Simulation summary

MACE-MPA-0 (machine-learned potential) run on Sc2In2AlN5 [R3m], R3m order with 12% unlike pairs finished: cell volume per atom = 11.5 Å^3/atom
DFT-PBEsol run on trigonal ordered Mg0.2Hg0.8S [P3m1, trigonal], 20% unlike-species pairs, P3m1 ordering finished: cell volume per atom = 24.9 Å^3/atom